Simulation summary

Calculations on an ultrathin sheet of SnPb$_{5}$O$_{6}$ with SevenNet-l3i5 (machine-learned potential) yield a mean in-plane Young's modulus of the sheet of 18.56 N/m. With MACE-MPA-0 (machine-learned potential), we obtain for an ultrathin sheet of InTe a mean in-plane Young's modulus of the sheet of 38.70 N/m. With PBE, we obtain for an ultrathin sheet of PtS$_{2}$ a mean in-plane Young's modulus of the sheet of 81.05 N/m. With r²SCAN, we obtain for a sheet of SnSSe a mean in-plane Young's modulus of the sheet of 69.56 N/m.